Simulation summary

formula; case; functional; remark; result
TiN(111) ending in a complete oxygen layer at the would-be nitrogen sites, with every third O atom bonded to H; WCl5 adsorbed, cell footprint 0.93 nm²; r2SCAN+rVV10; "crowded by its periodic images; includes a surface proton's move; the adsorbed molecule is an ion"; "adsorption-induced change in cell dipole moment, positive with the positive end outward -1.06 e Å; work function change ΔΦ on adsorption 2.06 eV; zero-point vibrational energy correction to E_ads -0.03 eV; entropy change upon adsorption within the harmonic approximation, T = 250 °C, p = 1 bar -206 J/(mol K)"
clean (0001) surface of ruthenium; "H2 adsorbed on a full inhibitor layer of CF3COOH (bound by CF3COOH → C2O2F3* + ½ H2; 6.3 per nm²), cell footprint 1.57 nm²"; r2SCAN+rVV10; -; "adsorption-induced change in cell dipole moment, positive with the positive end outward 0.03 e Å; work function change ΔΦ on adsorption -0.05 eV; zero-point vibrational energy correction to E_ads 0.14 eV; entropy change upon adsorption within the harmonic approximation, T = 250 °C, p = 1 bar -121 J/(mol K)"
clean (0001) surface of cobalt; dicarbonyl(cyclopentadienyl)cobalt adsorbed, cell footprint 0.84 nm²; r2SCAN+rVV10; -; "adsorption-induced change in cell dipole moment, positive with the positive end outward 0.45 e Å; work function change ΔΦ on adsorption -0.97 eV; zero-point vibrational energy correction to E_ads -0.05 eV; entropy change upon adsorption within the harmonic approximation, T = 250 °C, p = 1 bar -207 J/(mol K)"
clean TiC(100); (cyclopentadienyl)tris(dimethylamido)hafnium adsorbed, cell footprint 1.21 nm²; r2SCAN+rVV10; -; "adsorption-induced change in cell dipole moment, positive with the positive end outward 0.57 e Å; work function change ΔΦ on adsorption -0.84 eV; zero-point vibrational energy correction to E_ads 0.15 eV; entropy change upon adsorption within the harmonic approximation, T = 250 °C, p = 1 bar -291 J/(mol K)"
amorphous Al2O3 with 7.2 F per nm²; bis(cyclopentadienyl)ruthenium adsorbed, 1.11 nm² cell; r2SCAN+rVV10; "one patch of a glass that a learned potential made; the slab has a lower form"; "adsorption-induced change in cell dipole moment, positive with the positive end outward 0.64 e Å; zero-point vibrational energy correction to E_ads 0.04 eV; entropy change upon adsorption within the harmonic approximation, T = 250 °C, p = 1 bar -166 J/(mol K)"
Si(100)-(2×1), with one NH2 and one H on each dimer, and every NH2 on the same side of the row; RuO4 adsorbed, 1.18 nm² cell; r2SCAN+rVV10; "a lower, reacted state exists; an electron probably moves on adsorption"; "adsorption-induced change in cell dipole moment, positive with the positive end outward -0.61 e Å; zero-point vibrational energy correction to E_ads -0.01 eV; entropy change upon adsorption within the harmonic approximation, T = 250 °C, p = 1 bar -127 J/(mol K)"
(101) surface of α-cristobalite SiO2 at a coverage of 4.9 NH2 nm⁻²; tricarbonyl(trimethylenemethane)ruthenium adsorbed, cell footprint 1.63 nm²; r2SCAN+rVV10; "the slab has a lower form; the surface is metastable, as it has a lower form"; "adsorption-induced change in cell dipole moment, positive with the positive end outward -0.21 e Å; zero-point vibrational energy correction to E_ads 0.02 eV; entropy change upon adsorption within the harmonic approximation, T = 250 °C, p = 1 bar -172 J/(mol K)"
bare NiSi(010) surface, indexed in Pnma with b as the shortest axis; tetrakis(dimethylamido)hafnium adsorbed, cell footprint 1.13 nm²; r2SCAN+rVV10; "crowded by its periodic images; the slab has a lower form"; "adsorption-induced change in cell dipole moment, positive with the positive end outward 0.93 e Å; work function change ΔΦ on adsorption -1.49 eV; zero-point vibrational energy correction to E_ads 0.21 eV; entropy change upon adsorption within the harmonic approximation, T = 250 °C, p = 1 bar -318 J/(mol K)"
Mo(110), with half a layer of O in threefold hollows (2×1); bis(cyclopentadienyl)ruthenium adsorbed, 1.12 nm² cell; r2SCAN+rVV10; -; "adsorption-induced change in cell dipole moment, positive with the positive end outward 0.49 e Å; work function change ΔΦ on adsorption -0.80 eV; zero-point vibrational energy correction to E_ads 0.02 eV; entropy change upon adsorption within the harmonic approximation, T = 250 °C, p = 1 bar -157 J/(mol K)"
wurtzite CoO(0001) with 5.7 bridging OH per nm² (a model of cobalt's native oxide), carrying the product of Ru(tmm)(CO)3 → C7H5O3Ru* + H* (by C-H scission, and then H2O leaves to the gas, taking the surface's OH with it); H2 adsorbed, cell footprint 1.40 nm²; r2SCAN+rVV10; the precursor's own reaction is doubtful; "adsorption-induced change in cell dipole moment, positive with the positive end outward 0.33 e Å; zero-point vibrational energy correction to E_ads 0.06 eV; entropy change upon adsorption within the harmonic approximation, T = 250 °C, p = 1 bar -78 J/(mol K)"
bare cubic TaN(100), distorted; ethanol adsorbed, 1.54 nm² cell; r2SCAN+rVV10; "a structure isn't fully relaxed; the ideal slab's distortion is peculiar to this cell"; "adsorption-induced change in cell dipole moment, positive with the positive end outward 0.40 e Å; work function change ΔΦ on adsorption -0.46 eV; zero-point vibrational energy correction to E_ads 0.04 eV; entropy change upon adsorption within the harmonic approximation, T = 250 °C, p = 1 bar -166 J/(mol K)"
a-InGaZnO4 (6.9 OH/nm²); tetrakis(tert-butoxo)hafnium adsorbed, cell footprint 2.33 nm²; r2SCAN+rVV10; "includes a rearrangement of the surface; one patch of a glass that a learned potential made; the adsorbed molecule has a nearly broken bond; the slab has a lower form"; "adsorption-induced change in cell dipole moment, positive with the positive end outward 0.22 e Å; zero-point vibrational energy correction to E_ads 0.10 eV; entropy change upon adsorption within the harmonic approximation, T = 250 °C, p = 1 bar -284 J/(mol K)"
amorphous TiO2 with 4.1 OH per nm², carrying the product of Ru(acac)2(CO)2 → Ru(acac)2(CO)* + CO; H2 adsorbed, cell footprint 1.46 nm²; r2SCAN+rVV10; one patch of a glass that a learned potential made; "adsorption-induced change in cell dipole moment, positive with the positive end outward 0.01 e Å; zero-point vibrational energy correction to E_ads 0.07 eV; entropy change upon adsorption within the harmonic approximation, T = 250 °C, p = 1 bar -81 J/(mol K)"
OH-terminated a-WO3 (4.1 OH/nm²) as a model for tungsten native oxide; "H2 adsorbed on a full inhibitor layer of trimethoxy(propyl)silane (bound by Si(nPr)(OMe)3 + H* → SiC5H13O2* + CH4O; 2.0 per nm²), cell footprint 1.46 nm²"; r2SCAN+rVV10; one patch of a glass that a learned potential made; "adsorption-induced change in cell dipole moment, positive with the positive end outward -0.03 e Å; zero-point vibrational energy correction to E_ads 0.05 eV; entropy change upon adsorption within the harmonic approximation, T = 250 °C, p = 1 bar -69 J/(mol K)"
amorphous MoO3 surface bearing 4.1 OH groups per square nanometer, a model of the native oxide on Mo metal; "H2O adsorbed on a full inhibitor layer of butylphosphonic acid (bound by BuPO3H2 + OH* → PC4H10O3* + H2O; 3.4 per nm²), cell footprint 1.46 nm²"; r2SCAN+rVV10; one patch of a glass that a learned potential made; "adsorption-induced change in cell dipole moment, positive with the positive end outward -0.15 e Å; zero-point vibrational energy correction to E_ads 0.08 eV; entropy change upon adsorption within the harmonic approximation, T = 250 °C, p = 1 bar -132 J/(mol K)"
dimerized (100) face of Si0.5Ge0.5 (2×1 reconstruction, every dimer atom singly H-terminated); bis(cyclopentadienyl)ruthenium adsorbed, cell footprint 1.22 nm²; r2SCAN+rVV10; one random arrangement of the alloy; "adsorption-induced change in cell dipole moment, positive with the positive end outward 0.18 e Å; zero-point vibrational energy correction to E_ads 0.01 eV; entropy change upon adsorption within the harmonic approximation, T = 250 °C, p = 1 bar -158 J/(mol K)"